crystal  case  theory  remark  quadrupole coupling C_Q of ¹¹⁵In [MHz]
amorphous phase of In-Ga-Zn-O with 2:3:1 cation stoichiometry  In atom (bonded to 6 O; 2.80 Å from the defect) at an O vacancy holding two H (charge +2; as one H on metal and a hydroxyl; the missing O was bonded to 1 In and 2 Ga; nearest metals Ga at 1.9 Å, In at 2.1 Å, Ga at 2.5 Å, In at 3.1 Å and Ga at 3.5 Å)  HSE06 on r²SCAN geometries  such values missed their lab check, which had only other elements; a learned potential made the glass  -196